Simulation summary

compound; case; theory; remark; C_Q(¹¹⁵In) [MHz]
InGaZnO4 in the amorphous state; "In atom (bonded to 5 O; 3.88 Å from the defect) at an O vacancy (charge +2; the missing O was bonded to 1 Ga and 3 Zn; nearest metals Zn at 2.1 Å, Zn at 2.6 Å, Zn at 2.7 Å, Ga at 2.9 Å and In at 3.5 Å)"; LAK on r2SCAN geometries; "such values missed their lab check, which had only other elements; a learned potential made the glass"; 267